Computed values

When a Sn$_2$TlBr$_5$(0 0 1) slab (space group I4/mcm) (terminated by half a plane of Sn$_2$Br, with 2 Br beneath, from the bulk band edges) is calculated with r²SCAN+rVV10, the ionization potential is 5.89 eV.